Simulation summary

1. tetragonal lanthanum vanadate in I41/amd: derived from AMSET without the carriers' screening of phonons (r²SCAN's bands fitted to HSE06's, with spin-orbit coupling), and from the phonons' Boltzmann equation (r²SCAN) peak figure of merit with electrons at 900 K for the lattice scaled from 300 K 0.067
2. triclinic Y7Cu3Te12 in P1: derived from AMSET without the carriers' screening of phonons (r²SCAN's bands fitted to HSE06's, with spin-orbit coupling), and from the phonons' Boltzmann equation (r²SCAN+rVV10) peak figure of merit with electrons at 900 K for the lattice scaled from 300 K 1.23
3. tetragonal ordered ZnSe0.2S0.8 in I-4, temperature: 900, bands: hse06, carriers: electrons, doping: 19: derived from AMSET without the carriers' screening of phonons (r²SCAN's bands fitted to HSE06's, with spin-orbit coupling), and from the phonons' Boltzmann equation (r²SCAN) peak figure of merit with electrons at 900 K for the lattice scaled from 300 K 0.065
4. orthorhombic ordered Hg0.25Zn0.75Se in Pmn21: derived from AMSET without the carriers' screening of phonons (r²SCAN's bands fitted to HSE06's, with spin-orbit coupling), and from the phonons' Boltzmann equation (r²SCAN+rVV10) peak figure of merit with electrons at 900 K for the lattice scaled from 300 K 0.396
5. rhombohedral La6UO12 in R-3: derived from AMSET without the carriers' screening of phonons (r²SCAN's bands fitted to HSE06's, with spin-orbit coupling), and from the phonons' Boltzmann equation (r²SCAN) peak figure of merit with electrons at 900 K for the lattice scaled from 300 K 0.0006
6. chalcopyrite lithium gallium telluride: derived from AMSET without the carriers' screening of phonons (r²SCAN's bands fitted to HSE06's, with spin-orbit coupling), and from the phonons' Boltzmann equation (r²SCAN+rVV10) peak figure of merit with electrons at 900 K for the lattice scaled from 300 K 0.67
7. MgCdO2 in Pna21, temperature: 900, bands: hse06, carriers: electrons, doping: 19: derived from AMSET without the carriers' screening of phonons (r²SCAN's bands fitted to HSE06's, with spin-orbit coupling), and from the phonons' Boltzmann equation (r²SCAN) peak figure of merit with electrons at 900 K for the lattice scaled from 300 K 0.0733
8. Lu6WO12 in R-3, temperature: 300: derived from AMSET without the carriers' screening of phonons (r²SCAN's bands fitted to HSE06's, with spin-orbit coupling), and from the phonons' Boltzmann equation (r²SCAN) peak figure of merit with electrons at 900 K for the lattice scaled from 300 K 0.0147
9. orthorhombic MgBe2Te3 in Cmc21, temperature: 900, bands: hse06, carriers: electrons, doping: 19: derived from AMSET without the carriers' screening of phonons (r²SCAN's bands fitted to HSE06's, with spin-orbit coupling), and from the phonons' Boltzmann equation (r²SCAN+rVV10) peak figure of merit with electrons at 900 K for the lattice scaled from 300 K 0.57
10. chalcopyrite-type zinc germanium phosphide: derived from AMSET without the carriers' screening of phonons (r²SCAN's bands fitted to HSE06's, with spin-orbit coupling), and from the phonons' Boltzmann equation (r²SCAN+rVV10) peak figure of merit with electrons at 900 K for the lattice scaled from 300 K 0.429
11. hexagonal yttrium indium oxide in P63cm: derived from AMSET without the carriers' screening of phonons (r²SCAN's bands fitted to HSE06's, with spin-orbit coupling), and from the phonons' Boltzmann equation (r²SCAN) peak figure of merit with electrons at 900 K for the lattice scaled from 300 K 0.049
12. ilmenite-type CuVO3 in R-3: derived from AMSET without the carriers' screening of phonons (r²SCAN's bands fitted to HSE06's, with spin-orbit coupling), and from the phonons' Boltzmann equation (r²SCAN+U) peak figure of merit with electrons at 900 K for the lattice scaled from 300 K 0.493
13. rhombohedral ordered Cd0.5Zn0.5Se0.5S0.5 in R3m: derived from AMSET without the carriers' screening of phonons (r²SCAN's bands fitted to HSE06's, with spin-orbit coupling), and from the phonons' Boltzmann equation (r²SCAN) peak figure of merit with electrons at 900 K for the lattice scaled from 300 K 0.241
14. rock-salt strontium telluride in Fm-3m: derived from AMSET without the carriers' screening of phonons (r²SCAN's bands fitted to HSE06's, with spin-orbit coupling), and from the phonons' Boltzmann equation (r²SCAN+rVV10) peak figure of merit with electrons at 900 K for the lattice scaled from 300 K 0.314
15. orthorhombic HgGeN2 in Pna21: derived from AMSET without the carriers' screening of phonons (r²SCAN's bands fitted to HSE06's, with spin-orbit coupling), and from the phonons' Boltzmann equation (r²SCAN) peak figure of merit with electrons at 900 K for the lattice scaled from 300 K 0.2833
16. orthorhombic cadmium stannate: derived from AMSET without the carriers' screening of phonons (r²SCAN's bands fitted to HSE06's, with spin-orbit coupling), and from the phonons' Boltzmann equation (r²SCAN) peak figure of merit with electrons at 900 K for the lattice scaled from 300 K 0.0956
17. tetragonal ordered CdTe0.5Se0.25S0.25 in I-42m: derived from AMSET without the carriers' screening of phonons (r²SCAN's bands fitted to HSE06's, with spin-orbit coupling), and from the phonons' Boltzmann equation (r²SCAN+rVV10) peak figure of merit with electrons at 900 K for the lattice scaled from 300 K 0.406
18. orthorhombic BaSrMgP2 in Cmc21, temperature: 900, bands: hse06, carriers: electrons, doping: 19: derived from AMSET without the carriers' screening of phonons (r²SCAN's bands fitted to HSE06's, with spin-orbit coupling), and from the phonons' Boltzmann equation (r²SCAN+rVV10) peak figure of merit with electrons at 900 K for the lattice scaled from 300 K 0.343
19. Ba2Bi2O5 in P21/c: derived from AMSET without the carriers' screening of phonons (r²SCAN's bands fitted to HSE06's, with spin-orbit coupling), and from the phonons' Boltzmann equation (r²SCAN) peak figure of merit with electrons at 900 K for the lattice scaled from 300 K 0.176
20. Li2CdSnS4 in Pmn21: derived from AMSET without the carriers' screening of phonons (r²SCAN's bands fitted to HSE06's, with spin-orbit coupling), and from the phonons' Boltzmann equation (r²SCAN+rVV10) peak figure of merit with electrons at 900 K for the lattice scaled from 300 K 0.158
21. monoclinic La(CN2)Cl in P21/m: derived from AMSET without the carriers' screening of phonons (r²SCAN's bands fitted to HSE06's, with spin-orbit coupling), and from the phonons' Boltzmann equation (r²SCAN) peak figure of merit with electrons at 900 K for the lattice scaled from 300 K 0.223
22. rhombohedral Zn3In2Te6 in R3: derived from AMSET without the carriers' screening of phonons (r²SCAN's bands fitted to HSE06's, with spin-orbit coupling), and from the phonons' Boltzmann equation (r²SCAN+rVV10) peak figure of merit with electrons at 900 K for the lattice scaled from 300 K 0.492
23. ZrSnO4 in Cmmm: derived from AMSET without the carriers' screening of phonons (r²SCAN's bands fitted to HSE06's, with spin-orbit coupling), and from the phonons' Boltzmann equation (r²SCAN) peak figure of merit with electrons at 900 K for the lattice scaled from 300 K 0.0218
24. scheelite-type zirconium germanate: derived from AMSET without the carriers' screening of phonons (r²SCAN's bands fitted to HSE06's, with spin-orbit coupling), and from the phonons' Boltzmann equation (r²SCAN) peak figure of merit with electrons at 900 K for the lattice scaled from 300 K 0.123
25. tetragonal ordered Mg0.25Hg0.25Zn0.5Se in I-42m: derived from AMSET without the carriers' screening of phonons (r²SCAN's bands fitted to HSE06's, with spin-orbit coupling), and from the phonons' Boltzmann equation (r²SCAN+rVV10) peak figure of merit with electrons at 900 K for the lattice scaled from 300 K 0.431
26. K2PbIn2O6 in C2/m: derived from AMSET without the carriers' screening of phonons (r²SCAN's bands fitted to HSE06's, with spin-orbit coupling), and from the phonons' Boltzmann equation (r²SCAN) peak figure of merit with electrons at 900 K for the lattice scaled from 300 K 0.1103
27. orthorhombic strontium metavanadate in Pbcn: derived from AMSET without the carriers' screening of phonons (r²SCAN's bands fitted to HSE06's, with spin-orbit coupling), and from the phonons' Boltzmann equation (r²SCAN) peak figure of merit with electrons at 900 K for the lattice scaled from 300 K 0.1195
28. monoclinic SnW2O8 in P2/c: derived from AMSET without the carriers' screening of phonons (r²SCAN's bands fitted to HSE06's, with spin-orbit coupling), and from the phonons' Boltzmann equation (r²SCAN) peak figure of merit with electrons at 900 K for the lattice scaled from 300 K 0.056
29. triclinic Cu2Cd3(AsO4)4 in P1: derived from AMSET without the carriers' screening of phonons (r²SCAN's bands fitted to HSE06's, with spin-orbit coupling), and from the phonons' Boltzmann equation (r²SCAN+U) peak figure of merit with electrons at 900 K for the lattice scaled from 300 K 0.0368
30. rhombohedral LiScS2 in R-3m: derived from AMSET without the carriers' screening of phonons (r²SCAN's bands fitted to HSE06's, with spin-orbit coupling), and from the phonons' Boltzmann equation (r²SCAN) peak figure of merit with electrons at 900 K for the lattice scaled from 300 K 0.509
31. rhombohedral Mg2GaSbO6 in R3: derived from AMSET without the carriers' screening of phonons (r²SCAN's bands fitted to HSE06's, with spin-orbit coupling), and from the phonons' Boltzmann equation (r²SCAN) peak figure of merit with electrons at 900 K for the lattice scaled from 300 K 0.0485
32. tetragonal Ba2AgScO4 in P4/mmm: derived from AMSET without the carriers' screening of phonons (r²SCAN's bands fitted to HSE06's, with spin-orbit coupling), and from the phonons' Boltzmann equation (r²SCAN) peak figure of merit with electrons at 900 K for the lattice scaled from 300 K 0.248